DFT results

compound, space group, system, functional, result
NbMo, Cmmm, "(010) surface, 9.1 Å film", DFT (LDA), density of states within about 0.2 eV of the Fermi level 0.987 states/eV per atom
IrCuAl3, #156, -, DFT (PBE), density of states within about 0.2 eV of the Fermi level 0.202 states/eV per atom
VMoN2, #187, -, DFT (PBEsol), density of states within about 0.2 eV of the Fermi level 0.384 states/eV per atom; mean Fermi velocity 3.815 10⁵ m/s
W, Im-3m, "(110) surface, 11.3 Å film", DFT (r2SCAN), density of states within about 0.2 eV of the Fermi level 0.639 states/eV per atom